{"formula": "W-for-Ti substitution at the (100) 180° domain wall of tetragonal PbTiO3", "case": "epitaxially strained to SrTiO3 (a and b fixed), charge state q = +2, defect at fractional coordinates (0.5, 0.5, 0.5) of the non-polar parent cell, one defect per 65 Å² of wall", "xc": "r2SCAN+rVV10", "d_min(W) at the lowest-energy domain-wall site [Å]": 1.79, "Bader atomic charge of W in the minimum-energy configuration at the domain wall [e]": 3.11, "smallest W bond length, lower-energy domain [Å]": 1.79, "net Bader charge of W in the lower-energy domain [e]": 3.11}